Computed values

compound  method  remark  minimum energy thermochemically required for the reaction at 0 K [eV]
reaction ScCl2Br(g) + e⁻ → ScClBr⁺(g) + Cl(g) + 2e⁻  B2GP-PLYP-D3(BJ)//ωB97X-D3(BJ)  not checked against measurements  12.26
electron-impact dissociative attachment of NbOBr2 gas forming NbBr2 and O⁻  CCSD(T)//ωB97X-D3(BJ)  not checked against measurements; some of this molecule's thresholds have a large triples correction  6.08